Computed values

Fe₄Co₃Pd [No. 229] by DFT-PBEsol → net spin moment 2.0 μB/atom
MnFeCo₂Ni₄ [No. 25], +1% uniaxial strain parallel to [100] by DFT-PBE → net spin moment 1.4 μB/atom